Calculated properties

tetragonal CoFeSb2Ti2 (P-4m2, No. 115), Nb incorporated on the Ti sublattice (NbTi), 1 in 8 by DFT-PBEsol → density of states within about 0.4 eV of the Fermi energy 0.972 states/eV per atom, degree of spin polarisation around E_F -18.76 %, net spin magnetic moment per cell 2.201 μB, maximum local spin moment 0.619 μB
tetragonal CaSc4Zn5 (110) (P4/mmm, No. 123), 9.5 Å film by DFT (LDA) (remark: doubtful: it includes the strain energy of another functional's geometry) → surface energy γ 1.3 J/m²
tetragonal Cs3O4Re (100) (I-42m, No. 121), 6.7 Å film by DFT-HSE06 → calculated smallest direct gap 2.166 eV
hexagonal Cu6GaZn (P-6m2, No. 187), Au incorporated on the Cu sublattice (AuCu) (site 1 of 2), 1 in 18 by DFT-HSE06 → ΔE_sub -0.1 eV
monoclinic LaRh (P21/m, No. 11) by PBEsol+DMFT → largest paramagnetic-state d-shell local moment at long times 0.017 μB, instantaneous d-shell moment (maximum over sites) 1.170 μB, quasiparticle mass enhancement 1.052
monoclinic CsNaS2Zn (C2/c, No. 15) by DFT (LDA) → mean atomic volume 25 A^3/atom
tetragonal AlIrSc2 (110) (P4/mmm, No. 123), 4.7 Å film by DFT-HSE06 (remark: doubtful: it includes the strain energy of another functional's geometry) → surface energy γ 1.5 J/m²
AlBaCu2, (10-10)-oriented film, about 7 Å thick (on the ordered crystal's own axes), with Co for the outermost Cu by DFT-HSE06 → E_vac − E_F 2.9 eV
orthorhombic Bi3Ni (Pnma, No. 62) by DFT (LDA) → density of states within about 0.4 eV of the Fermi energy 0.526 states/eV per atom
tetragonal GaGeLaPd2 (P4/nmm, No. 129) by PET-OMat-S (machine-learned potential) (remark: without LO-TO splitting) → maximum zone-center phonon frequency (no LO-TO splitting) 210 1/cm
η2-AlCu (C2/m, No. 12) by DFT-r2SCAN → cell length a 11.98 angstrom, cell length b 4.065 angstrom, cell length c 6.849 angstrom
trigonal Bi3S2Te (P-3m1, No. 164), neutral Bi vacancy defect (VBi) (next to 6 S), 48-atom cell, from the pure elements by DFT (LDA) (remark: doubtful: it includes the strain energy of another functional's geometry) → formation energy E_f 3.0 eV
tetragonal HgMgSe2 (110) (I-42d, No. 122), 10.6 Å film by DFT-PBEsol → E_vac − E_VBM 5.8 eV
orthorhombic Mg2O3Zn (010) (Cmmm, No. 65), 6.4 Å film by DFT-PBEsol → E_vac − E_VBM 4.5 eV
orthorhombic RuSiY (Pnma, No. 62) by DFT-r2SCAN → mean atomic volume 18 A^3/atom
Fe4Ni3 (R3m), (11-20) surface, 4.9 Å film by PET-OMat-S (machine-learned potential) → surface energy γ 2.4 J/m²
Ca2Cu3ZnGe4 (P-4m2), neutral Ge-on-Cu antisite (5-fold site), 30-atom cell by DFT-PBEsol → density of states within about 0.4 eV of the Fermi energy 0.299 states/eV per atom
La3Pd (Cmcm), neutral Pd vacancy, 24-atom cell, Pd-rich by optB88-vdW (remark: doubtful: it includes the strain energy of another functional's geometry) → formation energy E_f 2.1 eV
cubic SZn, Mo incorporated on the Zn sublattice (MoZn), 1 in 16 by DFT (LDA) → calculated largest eigenvalue gap in the neighborhood of the Fermi level 1.909 eV, calculated E_LUMO − E_HOMO 0.061 eV; vs experiment: undoped SZn (β, F-43m): band gap 3.6 eV (0 K)
Sn2V, (0001)-oriented film, about 7 Å thick, with Pb for the outermost Sn by DFT-PBEsol → E_vac − E_F 4.1 eV
cubic NiPd7 (Fm-3m, No. 225) by DFT-r2SCAN → density of states within about 0.4 eV of the Fermi energy 1.243 states/eV per atom, degree of spin polarisation around E_F -48.76 %, maximum local spin moment 1.088 μB
trigonal AlF6MnTl (P312, No. 149), S incorporated on the F sublattice (SF), 1 in 18 by DFT-r2SCAN → ΔE_sub 4.3 eV
rhombohedral CY3 (11-20) (R-3m, No. 166), 8.9 Å film by DFT-r2SCAN → density of states within about 0.2 eV of the Fermi energy 0.995 states/eV per atom
monoclinic GaMg5Pt4 (C2/m, No. 12) by DFT-r2SCAN → E_f -0.7 eV atom⁻¹